DFT results

Calculations on a neutral N vacancy (next to 4 Ti and 2 Zr) in CrN₄Ti₂Zr in P4/mmm, tetragonal (32-atom simulation cell) with r2SCAN+rVV10 (remark: doubtful) yield a net spin moment of the cell of 11.89 μB.

Calculations on Ca₂Mg₃Zn (101̄0) in P6₃/mmc, hexagonal (5.3 Å slab) with DFT-PBEsol yield a density of states within about 0.2 eV of the Fermi level of 0.869 states/eV per atom.

With HISS, we obtain for the (010) surface of ScInN2 in Pmc21 (12.2 Å film) an ionization potential of 6.05 eV.

Calculations on AlBaGa₃ in I4mm, tetragonal with rev-vdW-DF2 (remark: doubtful: it includes the strain energy of another functional's geometry) yield a formation energy of -0.44 eV per atom.

Calculations on a neutral V vacancy in BaV2F6 in P-31m (27-atom cell, from the pure elements) with hybrid DFT (HSE06) (remark: not the ground state; doubtful: it includes the strain energy of another functional's geometry) yield a formation energy of 2.76 eV.

With DFT-PBEsol, we obtain for Cu₄MnSc₅ (101) in P4/mmm, tetragonal (12.5 Å slab) a surface energy of 1.76 J/m².

With SOGGA, we obtain for a Na substitutional on Ca (site 3 of 3) in calcium metasilicate-walstromite (1/6 substitution) a net spin moment of the cell of 0.999 μB and a largest spin moment on one atom of 0.212 μB.

With DFT-PBEsol, we obtain for a Cd substitutional on Tl (9-fold site) in GdTe₆Tl₉ in I4/m, tetragonal (1/18 substitution) a lattice constant a of 8.773 Å, a lattice constant c of 13.00 Å, a mean distance from the doped site to its 9 nearest neighbours of 3.336 Å and a change in volume per atom of -0.405 %.

Calculations on BaCaLaN₂ in P2/m, monoclinic with PET-OMat-S (machine-learned potential) (remark: doubtful: it includes the strain energy of another functional's geometry) yield a formation energy of -0.89 eV per atom.

With DFT (LDA), we obtain for B₄Mn₂Mo (100) in Immm, orthorhombic (4.5 Å slab) a density of states within about 0.2 eV of the Fermi level of 0.647 states/eV per atom, a spin polarisation near the Fermi level of 19.80 % and a largest spin moment on one atom of 2.362 μB.

With r2SCAN+rVV10, we obtain for a sheet of Ti2ZrMoTe8 in P2/m (2 layers) (remark: not the ground state) a mean distance to the nearest neighbour of 2.781 Å, a height between the outermost atoms of 10.30 Å and a mean spacing of the layers of 6.774 Å.

Calculations on BaCoO₅Ru (110) in C2/c, monoclinic (10.4 Å slab) with hybrid DFT (HSE06) (remark: doubtful: this k-mesh is coarse for a metal) yield an electron affinity of 3.51 eV.

With DFT-PBEsol, we obtain for a N substitutional on Te in A15 Nb₃Te (1/8 substitution) a density of states within about 0.4 eV of the Fermi level of 0.556 states/eV per atom.

Calculations on Ba₂Cu₃O₆Tm (101) in P4/mmm, tetragonal (7.3 Å slab) with DFT-PBEsol yield a surface energy of 0.86 J/m².

With DFT (r2SCAN), we obtain for neutral Li in an interstitial position in Ga₂NP in Cm, monoclinic (24-atom simulation cell) a largest shift of a host atom of 0.153 Å.

With DFT (r2SCAN), we obtain for Fe₄Mo (100) in I4/m, tetragonal (9.6 Å slab) (remark: doubtful) a surface energy of 2.71 J/m².